| Crystal | Space group | Functional | Result |
|---|---|---|---|
| MnCrWO6 | P-1 | r2SCAN+U shifted to the HSE06 gap | computed offset of the absorption onset above the band gap 0.17 eV; direct absorption edge (α = 10 μm⁻¹) 2.57 eV; direct optical absorption coefficient α at λ = 589 nm 0.00 per μm; ideal solar conversion efficiency of a 0.5 micron thick PV cell without phonon-assisted absorption 13.5 % |
| cesium rhenium chloride CsReCl₄ | No. 40 | r2SCAN+rVV10 | elastic tensor component C44 7.7 GPa; elastic tensor component C55 5.5 GPa; elastic tensor component C66 7.7 GPa |
| BaLu2O4 | Cmcm | DFT-r2SCAN | B/G 2.00; longitudinal sound velocity 5.03 km/s; speed of sound (transverse waves) 2.76 km/s; mean sound velocity vm 3.07 km/s; ΘD 371 K; theoretical minimum κL 0.96 W m⁻¹ K⁻¹ |
| Ge2VO6 | C2/c | r2SCAN+U | energy above the convex hull 97 meV atom⁻¹; crystallographic density Dx 4.28 g/cc |
| cesium lutetium selenide CsLuSe₂ | No. 194 | r2SCAN+rVV10 | energy separation between the two highest valence bands 0.00 eV |
| Nb-Ag-Zn compound NbAg₂Zn₃ | No. 123 | DFT-r2SCAN | wavelength of the reflectance dip 470 nm; reflectance at the dip 47 % |
| Ti-W-Al compound Ti₅WAl₄ | No. 123 | DFT-r2SCAN | average volume per atom 16 Å3/atom |
| Y2Mn2Ge2C | C2/m | DFT-r2SCAN | minimum Mn–C interatomic distance 1.90 Å; minimum Mn–Ge interatomic distance 2.48 Å; minimum Y–C interatomic distance 2.58 Å |